First-principles data

* Mn3 cluster adsorbed on clean TiN(100), most favorable stacked or standing-up configuration: r2SCAN+rVV10 shortest Mn-Mn distance within the cluster 2.52 Å, shortest distance to a surface N atom 1.92 Å, net Bader charge on the cluster 0.27 e, net Hirshfeld spin moment on the cluster 3.8 μB, adhesion energy against the free cluster frozen in this shape (positive if bound) 4.49 eV
* Mn2 cluster on Ru(0001), most favorable lying-down configuration: r2SCAN+rVV10 shortest Mn-Mn distance within the cluster 2.94 Å, shortest distance to a surface Ru atom 2.51 Å, net Bader charge on the cluster 1.04 e, net Hirshfeld spin moment on the cluster 0.0 μB, adhesion energy against the free cluster frozen in this shape (positive if bound) 6.90 eV
* Mn4 cluster on Cu(111), most favorable stacked or standing-up configuration: r2SCAN+rVV10 shortest Mn-Mn distance within the cluster 2.63 Å, shortest distance to a surface Cu atom 2.46 Å, net Bader charge on the cluster 1.25 e, net Hirshfeld spin moment on the cluster 0.3 μB, adhesion energy against the free cluster frozen in this shape (positive if bound) 6.35 eV
* Mn6 cluster on W(110), most favorable stacked or standing-up configuration: r2SCAN+rVV10 shortest Mn-Mn distance within the cluster 2.50 Å, shortest distance to a surface W atom 2.58 Å, net Bader charge on the cluster 1.02 e, net Hirshfeld spin moment on the cluster 1.4 μB, adhesion energy against the free cluster frozen in this shape (positive if bound) 14.38 eV
* Mn_3/ML-WS2 (ML = monolayer), most favorable lying-down configuration: r2SCAN+rVV10 shortest Mn-Mn distance within the cluster 2.81 Å, shortest distance to a surface S atom 2.48 Å, net Bader charge on the cluster 1.42 e, net Hirshfeld spin moment on the cluster 14.1 μB, adhesion energy against the free cluster frozen in this shape (positive if bound) 2.22 eV
* a 4-atom Mn cluster on bare AlN(10-10), lowest flat-lying form: r2SCAN+rVV10 (remark: its magnetic state differs between methods; the flat form isn't level) shortest Mn-Mn distance within the cluster 2.59 Å, shortest distance to a surface N atom 1.99 Å, net Bader charge on the cluster 1.02 e, net Hirshfeld spin moment on the cluster 9.8 μB, adhesion energy against the free cluster frozen in this shape (positive if bound) 7.82 eV